DFT results

DFT-r2SCAN run on nickel monoaluminide (NiAl) (Pm-3m), defect complex of Mn_Al with off-centre C_Ni, CsCl type structure, 108-site supercell, 1.90 Å apart, on lattice sites 2.48 Å apart, sharing 3 host neighbours, C beside 1 Ni and 3 Al finished: Mn magnetic moment = 3.32 μB, C magnetic moment = 0.13 μB